First-principles data

Compound, Symmetry, System, experiment, Theory, Remark, Surface formation energy [J/m2]
AlTa(11-20) slab, R-3m, 8.8 Å thick film, -, PBEsol, doubtful: it includes the strain energy of another functional's geometry, 2.10
ordered Cd0.5Zn0.5Te(11-20) slab, R3m, 4.5 Å thick film, -, PBE, -, 0.16
ZrO2 (zirconium(IV) oxide), C2/m, "(1 0 0) surface, 19.0 Å thick film", "ZrO2 (amorphous): mean surface energy 0.7 J/m² (surface enthalpy, derived from calorimetric data)", MACE-MPA-0 (machine-learned potential), -, 0.85
MnNi(10-10) slab, R-3m, 6.3 Å thick film, -, PBEsol, doubtful, 3.13